{"compound": "gaseous propionic acid (EtCOOH)", "system": "C atom (bonded to 2 O and C), single molecule in vacuum", "method": "r2SCAN+rVV10", "length of the shortest carbon–oxygen bond [Å]": 1.20, "maximum bond distance r_max(C–O) [Å]": 1.36, "bond distance R(C–C) [Å]": 1.50}